Formula; System; Functional; Remark; CBM depth below vacuum [eV]
ZrS2; sheet, two layers, parallel, S over S; r²SCAN; -; 5.39
InScSTe2; sheet, two layers, turned 180°, S over a deeper Te; GGA-PBE; doubtful; 4.64
AsSbSe₂Te; two-dimensional crystal, double layer, interlayer rotation 180°, Se at the As top site; vdW-DF-cx; doubtful: the k-points may have missed a band edge, or a crossing of bands; 4.90
MoSSe; two-dimensional crystal, parallel bilayer, Se-on-S stacking; HSE; doubtful; 4.89
GaSbSe₂Te; two-dimensional crystal; PBE+D3(BJ); doubtful; 4.31
BSb; two-dimensional crystal, parallel bilayer, Sb-on-B stacking; HSE; doubtful; 4.35
BiSbSe₂Te; two-dimensional crystal, 180°-twisted bilayer, Se-on-Se stacking; LDA; -; 4.84
Ga₂SSe; two-dimensional crystal, parallel bilayer, S-on-Se stacking; PBE+D3(BJ); doubtful; 3.70
O₃PV; two-dimensional crystal, 180°-twisted bilayer, O-on-O stacking; r²SCAN+rVV10; doubtful: the cells may be in different spin or electronic states, so their differences needn't come from the stated change; 3.81
GaInS₂; two-dimensional crystal, double layer, interlayer rotation 180°, S at the Ga top site; HSE; doubtful; 3.87
Se₂Sn; two-dimensional crystal; PBE+D3; -; 4.99
Ga₂SeTe; two-dimensional crystal, double layer, interlayer rotation 180°, Se at the Ga top site; HSE06@PBE; doubtful; 3.58
MoSTe; two-dimensional crystal; PBE+D3(BJ); doubtful; 4.76
BiSbSeTe2; sheet, two layers, parallel, Te over Se; optB86b-vdW; doubtful; 4.59
GaInSTe; two-dimensional crystal, double layer, interlayer rotation 180°, S at the Ga top site; r²SCAN+D3(BJ)-ATM; doubtful; 3.50
MoTe₂; two-dimensional crystal, parallel-stacked bilayer, Te on top of Te; HSE06@PBE; doubtful: the step to a band edge, which was taken from another method's bands, may not hold here; 3.49
STeW; two-dimensional crystal, parallel bilayer, S-on-W stacking; PBE+D3(BJ); doubtful; 3.01
BiSbSe₃; two-dimensional crystal; vdW-DF-C09; doubtful; 4.89
InTe; sheet; PBEsol+D3; -; 3.96
I₂Pb; two-dimensional crystal, 180°-twisted bilayer, I-on-I stacking; PBE+D3(BJ); -; 3.77
GaSe; two-dimensional crystal, 180°-twisted bilayer, Se-on-Se stacking; PBE+D3(BJ); -; 3.90
HSi₃; two-dimensional crystal, parallel bilayer, H-on-Si stacking; rev-vdW-DF2; -; 3.94
CdCl₂; two-dimensional crystal, parallel-stacked bilayer, Cl on top of Cl; LDA; -; 4.28
Bi2SeTe2; sheet, two layers, parallel, Te over Bi; GGA-PBE; doubtful; 5.14